Simulation summary

With GGA-PBEsol, we obtain for titanium silver fluoride (TiAgF$_{6}$) (space group No. 2) a largest spin moment on one atom of 0.592 μB.

Calculations on substitutional Mo on the Nb site in indium niobium oxide (InNbO$_{4}$) (space group No. 13) (1 in every 4 substituted) with r²SCAN (remark: doubtful: differences from other cells or methods may come from unequal k-meshes, smearings or other settings) yield a largest spin moment on one atom of 0.561 μB.

With GGA-PBEsol, we obtain for a (1 0 0) slab of CuAl2-type FeGe$_{2}$ (5.8 Å thick film) a largest spin moment on one atom of 1.177 μB.

Calculations on uranium vanadium oxide (UV$_{2}$O$_{6}$) (space group No. 162) with rVV10+U yield a largest spin moment on one atom of 1.137 μB.

With r2SCAN+rVV10, we obtain for calcium iron oxide (Ca$_{4}$FeO$_{5}$) (space group No. 87) a largest spin moment on one atom of 3.616 μB.

With PBEsol+U, we obtain for a (0 1 0) slab of nickel vanadium oxide (NiV$_{2}$O$_{6}$) (space group No. 38) (10.7 Å thick film) a largest spin moment on one atom of 1.701 μB.

With r2SCAN+D3(BJ), we obtain for TiYSi$_{2}$O$_{7}$ (space group No. 5) a largest spin moment on one atom of 0.769 μB.

With sX-LDA, we obtain for vanadium aluminum oxide (VAlO$_{3}$) (space group No. 11) (remark: not the ground state) a largest spin moment on one atom of 1.976 μB.

Calculations on a neutral vacancy on the Pt sublattice (site 2 of 3) in Co$_{3}$Pt$_{5}$ intermetallic (space group No. 65) (32 atoms/cell) with r²SCAN yield a largest spin moment on one atom of 2.294 μB.

With r2SCAN+rVV10, we obtain for manganese platinum sulfide (Mn$_{3}$PtS$_{8}$) (space group No. 166) a largest spin moment on one atom of 3.130 μB.

Calculations on a neutral vacancy on the Al sublattice in gadolinium aluminum oxide (GdAlO$_{3}$) (space group No. 74) (40 atoms/cell) with r²SCAN yield a largest spin moment on one atom of 6.921 μB.

Calculations on a (11$\bar{2}$0) slab of palladium nickel fluoride (PdNiF$_{6}$) (space group No. 148) (9.8 Å thick film) with HSE yield a largest spin moment on one atom of 1.784 μB.

Calculations on a (100) surface slab of lanthanum vanadium oxide (LaVO$_{3}$) (slab thickness of about 8 Å) with r²SCAN (remark: not the ground state) yield a largest spin moment on one atom of 1.608 μB.

With GGA-PBEsol, we obtain for the (10-11) surface of Ti6WO12 (space group R-3) (11.3 Å film) a largest spin moment on one atom of 0.335 μB.

With HISS, we obtain for USiS (space group P4/nmm) a largest spin moment on one atom of 1.832 μB.

Calculations on a (1 0 0) slab of indium manganese fluoride (InMnF$_{3}$) (space group No. 12) (21.6 Å thick film) with r2SCAN+rVV10 (remark: not the ground state) yield a largest spin moment on one atom of 4.362 μB.

Calculations on a neutral H interstitial in PH4Br (space group P4/nmm) (48-atom cell) with PBEsol0 (remark: doubtful: differences from other cells or methods may come from unequal k-meshes, smearings or other settings) yield a largest spin moment on one atom of 0.564 μB.

With LDA, we obtain for tungsten molybdenum vanadium telluride (WMo$_{2}$VTe$_{8}$) (space group No. 187) (remark: doubtful: the moment doesn't fit the electron count, so bands are partly filled on this k-mesh) a largest spin moment on one atom of 0.853 μB.

With GGA-PBEsol, we obtain for H$_{6}$CoN$_{2}$Cl$_{2}$ (space group No. 74) a largest spin moment on one atom of 0.873 μB.

With optPBE-vdW, we obtain for Sc2CuS2Te2O14 (space group P-1) a largest spin moment on one atom of 0.612 μB.

With GGA-PBEsol, we obtain for substitutional Mo on the Te site in paratellurite (TeO$_{2}$) (12.5% Mo-doped) (remark: doubtful: differences from other cells or methods may come from unequal k-meshes, smearings or other settings) a largest spin moment on one atom of 1.081 μB.

Calculations on CrSCl (space group Pmmn) with LDA+U yield a largest spin moment on one atom of 3.117 μB.

With revTPSS, we obtain for cesium magnesium chromium hydride (Cs$_{2}$MgCrH$_{6}$) (space group No. 164) a largest spin moment on one atom of 1.944 μB.

With DD-PBE0, we obtain for substitutional Ga on the Ge site (6-fold site) in monoclinic CaGe$_{2}$O$_{5}$ (1 in every 8 substituted) (remark: doubtful: the run may have ended in a false, metastable or unconverged electronic or spin state) a largest spin moment on one atom of 0.332 μB.

With r²SCAN, we obtain for KNaGdTaO5 (space group P4/nmm) a largest spin moment on one atom of 6.746 μB.

With LDA, we obtain for a two-dimensional (2D) nanosheet of Pt$_{2}$VS$_{3}$Se$_{3}$ (space group No. 8) (1L nanosheet) (remark: doubtful: the smearing may have much effect on the result) a largest spin moment on one atom of 0.947 μB.

With r²SCAN, we obtain for Ga substituting for Zn in ilmenite-type ZnSiO3 (space group R-3) (1 in 8) (remark: doubtful) a largest spin moment on one atom of 0.240 μB.

Calculations on CoZnAg$_{2}$TeO$_{6}$ (space group No. 5) with PBEsol+SOC yield a largest spin moment on one atom of 2.546 μB and a largest orbital moment on one atom, in size of 0.231 μB.

Calculations on substitutional P on the O site (site 1 of 2) in Rh2O3(II)-type Fe$_{2}$O$_{3}$ (1 in every 24 substituted) with r²SCAN yield a largest spin moment on one atom of 4.039 μB.

With TASK, we obtain for Mn$_{2}$GeBr$_{6}$ (space group No. 12) a largest spin moment on one atom of 4.622 μB.

Calculations on the (100) surface of Cs2RhF4Cl2 (space group I4/mmm) (6.9 Å film) with WC yield a largest spin moment on one atom of 0.671 μB.

With r²SCAN, we obtain for a (1 1 0) slab of cesium sodium chromium fluoride (Cs$_{2}$NaCrF$_{6}$) (space group No. 225) (6.1 Å thick film) a largest spin moment on one atom of 2.509 μB.